When PdCu2Au (space group P4/mmm, no. 123) is calculated with DFT-r2SCAN, the reflectance at 450 nm is 54 %, the reflectance at 550 nm is 61 %, the reflectance at 633 nm is 64 % and the reflectance at 650 nm is 65 %.